DFT results

Formula, Symmetry, System, Theory, Approximate relative contribution of ruthenium to the PDOS at E_F [%], Approximate relative contribution of gallium to the PDOS at E_F [%]
Ru, "P6₃/mmc, no. 194", "Ga randomly substituted for Ru, defect-to-lattice-site ratio 12.0:100", r2SCAN on PBEsol geometries, 98, 2